rhombohedral RbK2Cu3AsP [R3m] | WC (remark: doubtful: it includes the strain energy of another functional's geometry) | excess enthalpy over a mechanical mixture of R-3m RbK2Cu3As2 and R-3m RbK2Cu3P2 -2.878 meV atom⁻¹